| compound | symmetry | case | method | result |
|---|---|---|---|---|
| AgAuSn | F-43m | - | RPA@r2SCAN | E_form -0.02 eV atom⁻¹ |
| Ag3Tl2BiO6 | C2/m | -0.8% biaxial strain in the (100) plane | r2SCAN | average volume per atom 16.9 Å³/atom |